Simulation summary

| Formula | Symmetry | Theory | Result |
|---|---|---|---|
| ScCo | Pm-3m | r²SCAN | C11 204 GPa; C12 49.7 GPa; C44 60.1 GPa |
| CuLa2Pd | P21/m | r²SCAN | C46 0.8 GPa |
| YNi3ZnAl | P2/m | r²SCAN | C46 -7.3 GPa |
| Ca2In3Pt2 | C2/m | r²SCAN | C44 54.7 GPa; C55 34.5 GPa; C66 30.1 GPa; C15 2.7 GPa; C25 1.8 GPa; C35 20.9 GPa |
| As2CuMg2O8 | P-1 | r²SCAN | C44 52.3 GPa; C55 36.7 GPa; C66 57.5 GPa; C14 -12.4 GPa; C15 29.3 GPa; C16 -2.9 GPa |
| Sc2Si | Pnma | r²SCAN | C44 52.5 GPa; C55 48.0 GPa; C66 62.6 GPa |
| FeO6Sr3Y | R-3c | r²SCAN+U | C11 187 GPa; C12 71.1 GPa; C13 53.0 GPa; C33 293 GPa; C44 57.1 GPa; C14 8.6 GPa |
| O3TiTl2 | Pnma | r²SCAN | C11 50.4 GPa; C12 15.0 GPa; C13 9.6 GPa; C22 52.2 GPa; C23 17.1 GPa; C33 46.6 GPa |
| MgRhSr | P4/nmm | r²SCAN | C11 76.5 GPa; C12 27.6 GPa; C13 33.4 GPa; C33 48.3 GPa; C44 29.7 GPa; C66 22.9 GPa |
| Ba3Ti4O9 | C2 | r²SCAN+U | C44 39.4 GPa; C55 50.1 GPa; C66 74.5 GPa; C15 10.9 GPa; C25 -11.5 GPa; C35 -4.3 GPa |
| HfRh2Zn | P4/mmm | r²SCAN | C11 280 GPa; C12 139 GPa; C13 168 GPa; C33 284 GPa; C44 99.2 GPa; C66 117 GPa |
| Al4Ge2La3 | C2/m | r²SCAN | C44 59.7 GPa; C55 46.2 GPa; C66 60.9 GPa; C15 -18.6 GPa; C25 -2.4 GPa; C35 -14.4 GPa |
| C10H8CdCl2I2N2 | P21/c | r²SCAN+rVV10 | C44 11.5 GPa; C55 3.3 GPa; C66 4.6 GPa; C15 -0.3 GPa; C25 -4.6 GPa; C35 -2.6 GPa |
| C2H5ClN6PbS | P21/c | r²SCAN+rVV10 | C44 5.0 GPa; C55 11.6 GPa; C66 11.1 GPa; C15 -10.3 GPa; C25 -3.5 GPa; C35 4.7 GPa |
| Zr3PdPt2In2Al | Amm2 | r²SCAN | C11 180 GPa; C12 109 GPa; C13 126 GPa; C22 246 GPa; C23 95.0 GPa; C33 238 GPa |
| AlCoMnRu | F-43m | r²SCAN | C11 279 GPa; C12 132 GPa; C44 150 GPa |
| Pt8Al2Si | C2/m | r²SCAN | C44 75.8 GPa; C55 47.4 GPa; C66 85.9 GPa; C15 7.2 GPa; C25 26.0 GPa; C35 -10.4 GPa |
| Ga2Ni2Si | P-3m1 | r²SCAN | C11 262 GPa; C12 123 GPa; C13 86.7 GPa; C33 316 GPa; C44 84.0 GPa; C14 -7.7 GPa |
| AuYZn11 | C2/m | r²SCAN | C11 148 GPa; C12 70.2 GPa; C13 69.4 GPa; C22 159 GPa; C23 73.0 GPa; C33 164 GPa |
| FInO3Se | P-1 | r²SCAN | C45 2.3 GPa; C46 -2.0 GPa; C56 2.3 GPa |
| O8Pd3Sr2 | C2/m | r²SCAN | C11 166 GPa; C12 77.0 GPa; C13 90.9 GPa; C22 193 GPa; C23 102 GPa; C33 197 GPa |
| C17H14N2O | P-1 | r²SCAN+rVV10 | C24 0.4 GPa; C25 0.7 GPa; C26 -0.9 GPa; C34 1.3 GPa; C35 -1.6 GPa; C36 1.0 GPa |
| AgF3Pd | P21/m | r²SCAN | C44 25.6 GPa; C55 21.6 GPa; C66 18.7 GPa; C15 -14.5 GPa; C25 -7.8 GPa; C35 -15.0 GPa |
| SeSn3Te2 | P-3m1 | r²SCAN+rVV10 | C11 91.0 GPa; C12 22.3 GPa; C13 37.0 GPa; C33 72.8 GPa; C44 51.3 GPa; C14 22.4 GPa |
| AlPt3Zn2 | Cmmm | r²SCAN | C44 80.8 GPa; C55 81.8 GPa; C66 128 GPa |
| GaSc2Zn | Fm-3m | r²SCAN | C11 119 GPa; C12 67.5 GPa; C44 84.2 GPa |
| Ba2SeTe | Pmmn | r²SCAN+rVV10 | C11 63.0 GPa; C12 10.7 GPa; C13 35.0 GPa; C22 85.1 GPa; C23 10.7 GPa; C33 63.2 GPa |
| Ca12Al14O33 | I-4 | r²SCAN | C11 184 GPa; C12 63.7 GPa; C13 67.6 GPa; C33 183 GPa; C44 50.3 GPa; C66 51.4 GPa |
| CdO4Rh2 | Fd-3m | r²SCAN | C11 226 GPa; C12 170 GPa; C44 59.1 GPa |
| LaMg2Sr | P4/mmm | r²SCAN | C11 61.2 GPa; C12 0.2 GPa; C13 20.4 GPa; C33 35.8 GPa; C44 27.7 GPa; C66 11.0 GPa |
| O4ScW | Cmmm | r²SCAN+U | C11 480 GPa; C12 38.2 GPa; C13 157 GPa; C22 371 GPa; C23 152 GPa; C33 451 GPa |
| CaO6PtSr2 | P21/c | r²SCAN | C44 54.7 GPa; C55 45.8 GPa; C66 66.8 GPa; C15 -4.7 GPa; C25 3.3 GPa; C35 -3.5 GPa |